DFT results

| crystal | symmetry | system | functional | result |
|---|---|---|---|---|
| trigonal Al1 Co2 Sn2 | P-3m1 | +2% isotropic strain within the (10-10) plane | DFT (PBEsol) | computed E_gap 0.00 eV |
| CaFe2Si2 | I4/mmm | -2% uniaxial strain along [001] | DFT (PBEsol) | near-Fermi-level density of states (DOS, window half-width ≈ 0.2 eV) 0.905 states/eV per atom; spin polarization near E_F -32.43 %; maximum local spin moment 0.549 Bohr magnetons; MAE per atom (> 0 for easy axis) -0.001 meV per atom; magnetocrystalline anisotropy energy density (positive for an easy axis) -0.015 MJ/m³; orbital magnetic moment of the most magnetic element 0.015 Bohr magnetons |